Computed values

| Compound | Space group | Theory | Result |
|---|---|---|---|
| RbAuThSe3 | Cmcm, no. 63 | r2SCAN+rVV10 | effective mass of electrons 0.37 mₑ |
| CaInTe2 | P4/mmm, no. 123 | r2SCAN+rVV10 | per-atom electron population of the occupied In(5s) states 1.5; normalized first moment of the occupied In 5s projected density of states about E_F -4.70 eV; per-atom electron population of the occupied In(5p) states 1.6; per-atom electron population of the occupied Te(5s) states 1.8; normalized first moment of the occupied Te 5s projected density of states about E_F -11.28 eV; per-atom electron population of the occupied Te(5p) states 4.8 |
| Ba2TcO4 | I4/mmm, no. 139 | r²SCAN | energy above the hull (EAH) 0.0 meV per atom; cohesion energy 5.67 eV per atom; density ρ 6.67 g/cm^3 |
| zirconium tin carbide MAX phase | - | r²SCAN | product of resistivity and electron mean free path along the least favourable axis 26.6 ×10⁻¹⁶ Ω m² |